aluminum nitride AlN, aluminum vacancy neighboring germanium incorporated on the aluminum sublattice, charge 0, spin 1, about C1 symmetry, nucleus: N with 3 Al at 1.87 to 1.88 Å, with the most spin
functional: DD-PBE0 on HSE06 geometries
isotropic ¹⁴N hyperfine coupling a: 14.8 MHz
axial ¹⁴N hyperfine coupling b (A∥ = a + 2b): 18.3 MHz
quadrupole coupling eQVzz/h of ¹⁴N: 5.35 MHz
net spin on the atom (in its Voronoi cell): 0.806 electrons

wurtzite GaN (space group P63mc), Ge on Ga's site next to Mn on Ga's site, charge 0, spin 5/2, about C1 symmetry, nucleus: N with 1 Ge at 1.83 Å, 2 Ga at 1.94 to 1.95 Å and 1 Mn at 2.11 Å, 2.11 Å from the atom with the most spin
functional: PBEsol on HSE06 geometries
isotropic ¹⁴N hyperfine coupling a: 1.46 MHz
axial ¹⁴N hyperfine coupling b (A∥ = a + 2b): 0.42 MHz
quadrupole coupling eQVzz/h of ¹⁴N: -1.74 MHz
net spin on the atom (in its Voronoi cell): 0.082 electrons